Relaxed structures from a DFT study of Os on Cu's site at the 1/2⟨110⟩ 60° dislocation in Cu (Fm-3m)

They can include metastable forms and reference structures, such as a clean host or a free molecule. Learned potentials proposed many of the starting structures, and made any amorphous part.

The defect in the dipole's cell (Cu629Os), relaxed in PBEsol with the first 423 atoms held:
630
Lattice="38.3183 0 -0.6299 1.134 24.7042 0.6525 0 0 7.559" pbc="T T T"
Cu 37.302 9.267 -0.253
Cu 19.851 2.97 -0.183
Cu 34.447 11.239 -0.177
Cu 31.819 0.883 -0.057
Cu 24.316 2.868 -0.147
Cu 28.772 2.868 -0.083
Cu 25.798 4.902 -0.086
Cu 21.376 4.965 -0.121
Cu 16.905 5.121 -0.135
Cu 22.924 6.986 -0.073
Cu 27.272 6.958 -0.053
Cu 31.613 7.018 -0.056
Cu 18.603 7.118 -0.092
Cu 35.933 7.139 -0.117
Cu 33.022 9.123 -0.106
Cu 36.321 1.027 0.007
Cu 33.232 2.956 -0.027
Cu 37.722 3.107 0.033
Cu 30.205 4.933 -0.049
Cu 34.618 5.036 -0.019
Cu 1.882 7.311 0.271
Cu 34.638 21.572 0.59
Cu 36.044 23.65 0.636
Cu 2.519 1.179 0.718
Cu 0.779 5.183 0.729
Cu 37.773 19.651 0.664
Cu 39.147 21.733 0.676
Cu 3.948 3.23 0.837
Cu 36.519 17.538 0.844
Cu 7.054 1.239 0.867
Cu 38.01 13.446 0.908
Cu 16.083 1.089 0.986
Cu 11.574 1.232 0.953
Cu 8.514 3.272 1.002
Cu 5.376 5.264 1.049
Cu 36.582 11.314 0.997
Cu 35.155 15.408 1.004
Cu 22.087 2.905 1.091
Cu 26.544 2.857 1.143
Cu 17.604 3.058 1.067
Cu 13.071 3.241 1.051
Cu 19.151 5.034 1.129
Cu 14.624 5.216 1.125
Cu 9.965 5.306 1.124
Cu 38.073 7.225 1.056
Cu 35.164 9.186 1.094
Cu 33.741 13.292 1.095
Cu 29.57 0.842 1.157
Cu 34.068 0.947 1.237
Cu 31.001 2.902 1.207
Cu 23.59 4.921 1.154
Cu 28.002 4.907 1.194
Cu 32.408 4.977 1.225
Cu 20.756 7.04 1.176
Cu 25.098 6.959 1.198
Cu 29.444 6.98 1.209
Cu 33.777 7.071 1.185
Cu 16.478 7.215 1.163
Cu 8.213 7.37 1.197
Cu 12.332 7.409 1.169
Cu 30.876 9.075 1.191
Cu 13.807 9.441 1.219
Cu 9.595 9.493 1.25
Cu 32.311 11.181 1.15
Cu 35.471 3.026 1.258
Cu 36.843 5.107 1.274
Cu 5.38 9.435 1.33
Cu 6.79 11.538 1.327
Cu 15.279 11.455 1.26
Cu 11.032 11.574 1.276
Cu 8.23 13.638 1.325
Cu 12.496 13.624 1.302
Cu 9.696 15.72 1.333
Cu 13.987 15.659 1.337
Cu 6.839 17.767 1.347
Cu 3.883 19.775 1.335
Cu 2.234 23.81 1.326
Cu 4.005 7.338 1.35
Cu 2.533 11.462 1.442
Cu 3.964 13.57 1.393
Cu 1.111 15.571 1.445
Cu 5.401 15.675 1.358
Cu 2.503 17.683 1.365
Cu 11.186 17.778 1.36
Cu 8.288 19.837 1.367
Cu 12.703 19.811 1.406
Cu 5.296 21.849 1.355
Cu 9.753 21.882 1.421
Cu 6.732 23.905 1.412
Cu 1.119 9.351 1.524
Cu 14.21 21.822 1.469
Cu 15.713 23.815 1.548
Cu 11.227 23.913 1.505
Cu 0.26 1.11 1.93
Cu 35.528 19.575 1.856
Cu 36.899 21.653 1.904
Cu 33.785 23.576 1.852
Cu 38.3 23.733 1.927
Cu 1.669 3.186 1.986
Cu 38.663 17.619 2.031
Cu 4.785 1.219 2.052
Cu 9.318 1.248 2.18
Cu 13.827 1.177 2.232
Cu 6.231 3.251 2.2
Cu 3.078 5.236 2.17
Cu 38.716 11.397 2.162
Cu 37.29 15.494 2.156
Cu 34.39 17.446 2.242
Cu 19.851 2.97 2.336
Cu 15.343 3.156 2.32
Cu 10.794 3.279 2.294
Cu 37.302 9.267 2.267
Cu 34.447 11.239 2.343
Cu 35.876 13.363 2.262
Cu 24.316 2.868 2.373
Cu 28.772 2.868 2.437
Cu 25.798 4.902 2.434
Cu 21.376 4.965 2.399
Cu 16.905 5.121 2.384
Cu 7.662 5.286 2.365
Cu 12.299 5.29 2.387
Cu 22.924 6.986 2.447
Cu 18.603 7.118 2.427
Cu 35.933 7.139 2.403
Cu 14.389 7.326 2.424
Cu 10.282 7.41 2.438
Cu 33.022 9.123 2.414
Cu 31.819 0.883 2.463
Cu 36.321 1.027 2.526
Cu 33.232 2.956 2.492
Cu 30.205 4.933 2.47
Cu 34.618 5.036 2.501
Cu 27.272 6.958 2.466
Cu 31.613 7.018 2.463
Cu 6.117 7.343 2.503
Cu 15.915 9.339 2.473
Cu 7.49 9.461 2.54
Cu 11.7 9.499 2.49
Cu 13.156 11.537 2.525
Cu 37.722 3.107 2.552
Cu 4.665 11.505 2.634
Cu 8.911 11.566 2.556
Cu 6.098 13.609 2.611
Cu 10.362 13.648 2.569
Cu 7.548 15.706 2.6
Cu 11.843 15.705 2.593
Cu 4.669 17.732 2.61
Cu 13.359 17.744 2.632
Cu 9.011 17.784 2.611
Cu 1.675 19.72 2.579
Cu 6.086 19.815 2.609
Cu 10.493 19.836 2.647
Cu 3.066 21.799 2.589
Cu 7.524 21.876 2.647
Cu 4.482 23.87 2.623
Cu 3.256 9.406 2.669
Cu 1.828 13.517 2.715
Cu 3.254 15.63 2.651
Cu 11.98 21.866 2.709
Cu 8.982 23.918 2.724
Cu 1.882 7.311 2.79
Cu 13.468 23.881 2.791
Cu 34.638 21.572 3.11
Cu 2.519 1.179 3.238
Cu 0.779 5.183 3.249
Cu 37.773 19.651 3.183
Cu 39.147 21.733 3.195
Cu 36.044 23.65 3.156
Cu 7.054 1.239 3.387
Cu 3.948 3.23 3.357
Cu 38.01 13.446 3.427
Cu 36.519 17.538 3.364
Cu 16.083 1.089 3.505
Cu 11.574 1.232 3.472
Cu 8.514 3.272 3.521
Cu 36.582 11.314 3.517
Cu 35.155 15.408 3.524
Cu 22.087 2.905 3.61
Cu 17.604 3.058 3.587
Cu 13.071 3.241 3.571
Cu 19.151 5.034 3.649
Cu 14.624 5.216 3.644
Cu 5.376 5.264 3.569
Cu 9.965 5.306 3.644
Cu 38.073 7.225 3.576
Cu 35.164 9.186 3.614
Cu 33.741 13.292 3.615
Cu 29.57 0.842 3.676
Cu 26.544 2.857 3.662
Cu 31.001 2.902 3.727
Cu 23.59 4.921 3.674
Cu 28.002 4.907 3.713
Cu 32.408 4.977 3.744
Cu 20.756 7.04 3.696
Cu 25.098 6.959 3.718
Cu 29.444 6.98 3.729
Cu 33.777 7.071 3.705
Cu 16.478 7.215 3.683
Cu 8.213 7.37 3.717
Cu 12.332 7.409 3.689
Cu 30.876 9.075 3.711
Cu 13.807 9.441 3.739
Cu 32.311 11.181 3.669
Cu 34.068 0.947 3.757
Cu 35.471 3.026 3.777
Cu 36.843 5.107 3.793
Cu 5.38 9.435 3.849
Cu 9.595 9.493 3.769
Cu 6.79 11.538 3.847
Cu 15.279 11.455 3.779
Cu 11.032 11.574 3.796
Cu 8.23 13.638 3.844
Cu 12.496 13.624 3.822
Cu 2.234 23.81 3.846
Cu 4.005 7.338 3.87
Cu 3.964 13.57 3.913
Cu 5.401 15.675 3.878
Cu 9.696 15.72 3.853
Cu 13.987 15.659 3.857
Cu 2.503 17.683 3.885
Cu 6.839 17.767 3.866
Cu 11.186 17.778 3.88
Cu 3.883 19.775 3.854
Cu 8.288 19.837 3.887
Cu 12.703 19.811 3.925
Cu 5.296 21.849 3.875
Cu 9.753 21.882 3.941
Cu 6.732 23.905 3.932
Cu 1.119 9.351 4.043
Cu 2.533 11.462 3.961
Cu 1.111 15.571 3.965
Cu 14.21 21.822 3.989
Cu 11.227 23.913 4.024
Cu 15.713 23.815 4.068
Cu 0.26 1.11 4.449
Cu 35.528 19.575 4.376
Cu 36.899 21.653 4.424
Cu 33.785 23.576 4.372
Cu 38.3 23.733 4.447
Cu 1.669 3.186 4.505
Cu 38.663 17.619 4.55
Cu 4.785 1.219 4.571
Cu 9.318 1.248 4.7
Cu 6.231 3.251 4.719
Cu 3.078 5.236 4.69
Cu 38.716 11.397 4.681
Cu 37.29 15.494 4.676
Cu 13.827 1.177 4.751
Cu 15.343 3.156 4.84
Cu 10.794 3.279 4.814
Cu 37.302 9.267 4.786
Cu 35.876 13.363 4.781
Cu 34.39 17.446 4.762
Cu 24.316 2.868 4.892
Cu 19.851 2.97 4.856
Cu 21.376 4.965 4.919
Cu 16.905 5.121 4.904
Cu 7.662 5.286 4.885
Cu 12.299 5.29 4.907
Cu 18.603 7.118 4.947
Cu 35.933 7.139 4.922
Cu 14.389 7.326 4.943
Cu 33.022 9.123 4.934
Cu 34.447 11.239 4.862
Cu 31.819 0.883 4.982
Cu 36.321 1.027 5.046
Cu 28.772 2.868 4.956
Cu 33.232 2.956 5.012
Cu 25.798 4.902 4.953
Cu 30.205 4.933 4.99
Cu 34.618 5.036 5.02
Cu 22.924 6.986 4.966
Cu 27.272 6.958 4.986
Cu 31.613 7.018 4.983
Cu 6.117 7.343 5.022
Cu 10.282 7.41 4.958
Cu 15.915 9.339 4.992
Cu 11.7 9.499 5.01
Cu 13.156 11.537 5.045
Cu 37.722 3.107 5.072
Cu 7.49 9.461 5.06
Cu 8.911 11.566 5.076
Cu 6.098 13.609 5.131
Cu 10.362 13.648 5.089
Cu 7.548 15.706 5.12
Cu 11.843 15.705 5.113
Cu 4.669 17.732 5.129
Cu 9.011 17.784 5.13
Cu 1.675 19.72 5.099
Cu 6.086 19.815 5.129
Cu 3.066 21.799 5.109
Cu 4.482 23.87 5.142
Cu 3.256 9.406 5.188
Cu 4.665 11.505 5.153
Cu 1.828 13.517 5.234
Cu 3.254 15.63 5.17
Cu 13.359 17.744 5.151
Cu 10.493 19.836 5.167
Cu 7.524 21.876 5.167
Cu 11.98 21.866 5.229
Cu 8.982 23.918 5.244
Cu 1.882 7.311 5.31
Cu 13.468 23.881 5.311
Cu 34.638 21.571 5.63
Cu 37.773 19.651 5.703
Cu 39.147 21.733 5.715
Cu 36.044 23.65 5.675
Cu 2.519 1.179 5.758
Cu 0.779 5.183 5.768
Cu 7.054 1.239 5.907
Cu 3.948 3.23 5.877
Cu 38.01 13.446 5.947
Cu 36.519 17.538 5.883
Cu 16.083 1.089 6.025
Cu 11.574 1.232 5.992
Cu 8.514 3.272 6.041
Cu 36.582 11.314 6.036
Cu 35.155 15.408 6.043
Cu 22.087 2.905 6.13
Cu 17.604 3.058 6.107
Cu 13.071 3.241 6.09
Cu 5.376 5.264 6.088
Cu 38.073 7.225 6.096
Cu 35.164 9.186 6.133
Cu 33.741 13.292 6.134
Cu 29.57 0.842 6.196
Cu 26.544 2.857 6.182
Cu 31.001 2.902 6.247
Cu 23.59 4.921 6.194
Cu 28.002 4.907 6.233
Cu 19.151 5.034 6.168
Cu 14.624 5.216 6.164
Cu 9.965 5.306 6.164
Cu 20.756 7.04 6.215
Cu 25.098 6.959 6.237
Cu 29.444 6.98 6.249
Cu 33.777 7.071 6.224
Cu 16.478 7.215 6.202
Cu 8.213 7.37 6.236
Cu 12.332 7.409 6.209
Cu 30.876 9.075 6.231
Cu 32.311 11.181 6.189
Cu 34.068 0.947 6.277
Cu 35.471 3.026 6.297
Cu 32.408 4.977 6.264
Cu 36.843 5.107 6.313
Cu 13.807 9.441 6.258
Cu 9.595 9.493 6.289
Cu 15.279 11.455 6.299
Cu 11.032 11.574 6.316
Cu 12.496 13.624 6.342
Cu 4.005 7.338 6.389
Cu 5.38 9.435 6.369
Cu 6.79 11.538 6.367
Cu 3.964 13.57 6.433
Cu 8.23 13.638 6.364
Cu 5.401 15.675 6.397
Cu 9.696 15.72 6.373
Cu 13.987 15.659 6.377
Cu 2.503 17.683 6.404
Cu 6.839 17.767 6.386
Cu 11.186 17.778 6.4
Cu 3.883 19.775 6.374
Cu 8.288 19.837 6.406
Cu 12.703 19.811 6.445
Cu 5.296 21.849 6.395
Cu 2.234 23.81 6.365
Cu 2.533 11.462 6.481
Cu 1.111 15.571 6.484
Cu 14.21 21.822 6.509
Cu 9.753 21.882 6.461
Cu 6.732 23.905 6.452
Cu 11.227 23.913 6.544
Cu 1.119 9.351 6.563
Cu 15.713 23.815 6.588
Cu 35.528 19.575 6.895
Cu 36.899 21.653 6.944
Cu 33.785 23.576 6.892
Cu 0.26 1.11 6.969
Cu 1.669 3.186 7.025
Cu 38.3 23.733 6.966
Cu 4.785 1.219 7.091
Cu 38.663 17.619 7.07
Cu 9.318 1.248 7.22
Cu 6.231 3.251 7.239
Cu 3.078 5.236 7.209
Cu 38.716 11.397 7.201
Cu 37.29 15.494 7.196
Cu 13.827 1.177 7.271
Cu 10.794 3.279 7.334
Cu 35.876 13.363 7.301
Cu 34.39 17.446 7.281
Cu 15.343 3.156 7.359
Cu 7.662 5.286 7.405
Cu 12.299 5.29 7.426
Cu 6.117 7.343 7.542
Cu 14.389 7.326 7.463
Cu 10.282 7.41 7.478
Cu 15.915 9.339 7.512
Cu 11.7 9.499 7.53
Cu 7.49 9.461 7.58
Cu 13.156 11.537 7.565
Cu 8.911 11.566 7.595
Cu 10.362 13.648 7.61
Cu 7.548 15.706 7.64
Cu 11.843 15.705 7.633
Cu 4.669 17.732 7.649
Cu 1.675 19.72 7.619
Cu 6.086 19.815 7.648
Cu 3.066 21.799 7.628
Cu 3.256 9.406 7.708
Cu 4.665 11.505 7.673
Cu 6.098 13.609 7.651
Cu 3.254 15.63 7.69
Cu 13.359 17.744 7.671
Cu 9.011 17.784 7.651
Cu 10.493 19.836 7.686
Cu 7.524 21.876 7.688
Cu 11.98 21.866 7.75
Cu 4.482 23.87 7.662
Cu 1.828 13.517 7.754
Cu 8.982 23.918 7.763
Cu 13.468 23.881 7.83
Cu 18.337 0.992 -0.263
Cu 27.322 0.824 -0.156
Cu 22.831 0.853 -0.23
Cu 30.177 11.138 -0.063
Cu 31.609 13.243 -0.091
Cu 24.433 9.028 -0.035
Cu 28.73 9.037 -0.047
Cu 20.152 9.136 -0.045
Cu 25.911 11.088 -0.015
Cu 21.646 11.159 -0.004
Cu 23.117 13.186 0.031
Cu 27.361 13.174 -0.005
Cu 28.783 15.282 0.007
Cu 30.161 17.399 0.033
Cu 24.577 15.219 0.072
Cu 20.342 15.365 0.083
Cu 26.031 17.315 0.143
Cu 21.814 17.383 0.153
Cu 24.018 19.501 0.19
Cu 28.645 19.456 0.196
Cu 25.524 21.477 0.271
Cu 22.473 23.555 0.324
Cu 33.238 19.516 0.432
Cu 30.078 21.492 0.376
Cu 26.993 23.498 0.387
Cu 31.522 23.529 0.524
Cu 20.585 0.913 1.006
Cu 25.076 0.826 1.06
Cu 26.582 9.019 1.222
Cu 22.289 9.067 1.22
Cu 18.028 9.23 1.211
Cu 28.044 11.104 1.226
Cu 29.484 13.205 1.22
Cu 30.896 15.309 1.211
Cu 32.273 17.403 1.165
Cu 23.778 11.106 1.255
Cu 19.521 11.247 1.255
Cu 25.242 13.156 1.282
Cu 20.995 13.264 1.294
Cu 16.751 13.467 1.299
Cu 26.684 15.237 1.307
Cu 22.462 15.286 1.338
Cu 18.236 15.48 1.344
Cu 23.926 17.35 1.396
Cu 28.084 17.371 1.361
Cu 19.76 17.495 1.403
Cu 15.516 17.684 1.38
Cu 26.355 19.44 1.432
Cu 21.69 19.511 1.433
Cu 17.151 19.687 1.428
Cu 30.937 19.483 1.527
Cu 23.232 21.51 1.509
Cu 18.7 21.659 1.488
Cu 27.797 21.472 1.564
Cu 24.732 23.511 1.61
Cu 20.218 23.629 1.57
Cu 32.362 21.518 1.748
Cu 29.253 23.505 1.705
Cu 22.832 0.853 2.29
Cu 18.337 0.992 2.256
Cu 27.321 0.824 2.364
Cu 31.61 13.242 2.429
Cu 33.021 15.344 2.383
Cu 24.434 9.027 2.483
Cu 28.729 9.039 2.473
Cu 20.152 9.136 2.474
Cu 25.913 11.083 2.506
Cu 30.177 11.136 2.456
Cu 21.647 11.163 2.515
Cu 17.398 11.349 2.516
Cu 23.119 13.199 2.549
Cu 27.364 13.17 2.516
Cu 28.788 15.278 2.526
Cu 18.872 13.36 2.558
Cu 14.626 13.561 2.56
Cu 24.572 15.248 2.583
Cu 20.35 15.373 2.6
Cu 16.117 15.581 2.601
Cu 25.993 17.333 2.633
Cu 21.857 17.391 2.649
Cu 30.178 17.398 2.554
Cu 17.646 17.599 2.65
Cu 24.027 19.469 2.685
Cu 28.652 19.46 2.716
Cu 19.404 19.598 2.69
Cu 14.919 19.761 2.679
Cu 16.448 21.751 2.742
Cu 25.516 21.467 2.788
Cu 20.963 21.566 2.755
Cu 22.469 23.567 2.841
Cu 17.963 23.725 2.821
Cu 30.08 21.494 2.895
Cu 26.99 23.496 2.907
Cu 33.24 19.516 2.951
Cu 31.523 23.529 3.043
Cu 20.585 0.911 3.53
Cu 25.076 0.826 3.581
Cu 26.583 9.018 3.743
Cu 22.288 9.068 3.739
Cu 18.028 9.231 3.731
Cu 28.044 11.105 3.748
Cu 29.485 13.205 3.741
Cu 30.895 15.31 3.732
Cu 32.275 17.404 3.691
Cu 23.778 11.108 3.771
Cu 19.521 11.246 3.775
Cu 25.241 13.164 3.795
Cu 20.995 13.264 3.814
Cu 16.751 13.467 3.819
Cu 26.683 15.241 3.817
Cu 22.46 15.285 3.852
Cu 18.235 15.48 3.861
Cu 23.924 17.349 3.893
Cu 28.081 17.371 3.857
Cu 19.759 17.492 3.902
Cu 15.516 17.685 3.905
Cu 26.358 19.441 3.948
Cu 21.693 19.51 3.943
Cu 17.15 19.687 3.947
Cu 30.936 19.482 4.047
Cu 23.229 21.521 4.013
Cu 18.7 21.658 4.01
Cu 27.799 21.473 4.084
Cu 24.732 23.511 4.129
Cu 20.218 23.629 4.092
Cu 29.254 23.505 4.225
Cu 32.362 21.517 4.267
Cu 22.831 0.853 4.808
Cu 18.337 0.993 4.775
Cu 27.323 0.824 4.884
Cu 31.609 13.243 4.949
Cu 33.02 15.343 4.902
Cu 24.434 9.028 5.002
Cu 28.73 9.038 4.992
Cu 20.152 9.136 4.994
Cu 25.911 11.089 5.023
Cu 30.177 11.137 4.976
Cu 21.646 11.159 5.034
Cu 17.398 11.348 5.036
Cu 27.362 13.175 5.036
Cu 28.783 15.283 5.047
Cu 23.116 13.187 5.068
Cu 18.87 13.356 5.077
Cu 14.626 13.561 5.08
Cu 24.573 15.231 5.098
Cu 20.341 15.363 5.118
Cu 16.116 15.581 5.121
Cu 26.028 17.32 5.122
Cu 21.813 17.38 5.148
Cu 30.16 17.4 5.075
Cu 17.661 17.599 5.169
Cu 24.02 19.511 5.174
Cu 28.645 19.457 5.237
Cu 19.41 19.593 5.21
Cu 14.92 19.762 5.199
Cu 25.528 21.478 5.305
Cu 20.965 21.559 5.279
Cu 16.45 21.75 5.261
Cu 17.964 23.724 5.34
Cu 30.077 21.492 5.415
Cu 26.995 23.498 5.428
Cu 22.471 23.556 5.364
Cu 33.239 19.515 5.472
Cu 31.522 23.529 5.563
Cu 20.586 0.909 6.048
Cu 25.076 0.826 6.1
Cu 32.269 17.403 6.207
Cu 26.582 9.021 6.261
Cu 22.288 9.066 6.258
Cu 18.027 9.227 6.251
Cu 23.777 11.103 6.292
Cu 28.045 11.103 6.267
Cu 19.518 11.242 6.295
Cu 25.241 13.157 6.316
Cu 29.483 13.207 6.26
Cu 20.992 13.258 6.334
Cu 16.751 13.467 6.339
Cu 26.68 15.243 6.341
Cu 30.895 15.309 6.25
Cu 22.453 15.273 6.374
Cu 18.234 15.479 6.382
Os 23.928 17.365 6.425
Cu 28.068 17.375 6.389
Cu 19.764 17.491 6.432
Cu 15.52 17.685 6.422
Cu 26.318 19.416 6.47
Cu 21.731 19.491 6.465
Cu 17.151 19.686 6.467
Cu 23.239 21.51 6.541
Cu 18.702 21.656 6.528
Cu 30.934 19.482 6.567
Cu 27.786 21.459 6.603
Cu 24.734 23.513 6.649
Cu 20.217 23.631 6.61
Cu 29.252 23.5 6.744
Cu 32.361 21.517 6.787
Cu 33.021 15.343 7.421
Cu 17.398 11.349 7.556
Cu 18.871 13.359 7.597
Cu 14.626 13.56 7.599
Cu 16.117 15.581 7.641
Cu 17.66 17.599 7.69
Cu 19.41 19.594 7.728
Cu 14.92 19.762 7.719
Cu 20.965 21.561 7.79
Cu 16.45 21.75 7.781
Cu 17.964 23.724 7.859
